Computed values

Crystal; Space group; Case; Method; Remark; Result
alpha-aluminium oxide; -; substitutional Ir on the Al site, charge -3, spin 1/2, about C1 symmetry, nucleus: O with 3 Al at 1.78 to 1.88 Å, 2.55 Å from the atom with the most spin; r2SCAN on HSE06 geometries; "this charge is never the stable one; in a test radical the isotropic part was over 25% off the all-electron value"; "¹⁷O A_iso -17.6 MHz; axial component of the ¹⁷O hyperfine tensor, (A∥ − A_iso)/2 -3.55 MHz"
rutile MgF2; P42/mnm; interstitial Au, in the growth that favours it most, with chemical potentials relative to the elements of 0 eV for Au; r2SCAN with HSE06 band edges; "a lower state may be missing; an unsure finite-size correction; the guest may have taken a host atom's site; not checked against measurements"; "ΔEf(q = +3) with the Fermi energy at the VBM -2.60 eV; ΔEf(q = +2) with the Fermi energy at the VBM -1.60 eV"
reaction Ir(hfac)(a) + O(a) → Ir(a) + CF3C(O)2CHC(CF3)O(a) on Ir(100); -; hfac: hexafluoroacetylacetonate; rev-vdW-DF2; "this method missed its lab check; only an estimate, as no saddle converged"; reaction barrier referenced to the separately adsorbed reactants 1.41 eV
antiferrodistortive strontium titanium oxide; -; substitutional Mn on the Ti site, charge -2, spin 5/2, about Ci symmetry; DFT-HSE06; some of the distortion may be the host's own; "spin population summed over all Mn atoms 4.50 electrons; spin population summed over all O atoms 0.28 electrons; spin population summed over all Sr atoms 0.00 electrons; spin population summed over all Ti atoms 0.22 electrons"